First-principles data

| Compound | System | Method | Total carbon spin population [electrons] | Total iridium spin population [electrons] | Total silicon spin population [electrons] |
|---|---|---|---|---|---|
| 4H-SiC | substitutional Ir impurity at the Si site, 4H polytype, charge 0, spin 1/2, on the hexagonal site of Si, about Cs symmetry | DD-PBE0 on HSE06 geometries | 0.41 | 0.37 | 0.22 |